{"compound": "Σ3 (112)[1-10] symmetric tilt CSL boundary in CsCl-type RhAl with Rh substituted by Ti", "system": "segregation site: most compressed Rh, boundary area per solute atom = 0.87 nm²", "method": "r²SCAN", "remark": "not checked against measurements", "impurity segregation energy with respect to a substitutional lattice site in bulk RhAl (negative if bound) [eV]": -0.06}
{"compound": "P on the Al site at the coincidence interface between RhAl(110) and O-terminated α-quartz SiO2(0001)", "system": "solute on the most open Al site, one per 1.25 nm², 10:6 cell match, 0° rotation, SiO2 strain 0.9% and -1.1%", "method": "r²SCAN", "remark": "not checked against measurements; an idealized interface, with no sites tried inside the SiO2; the partner has distorted", "impurity segregation energy with respect to a substitutional lattice site in bulk RhAl (negative if bound) [eV]": -1.58}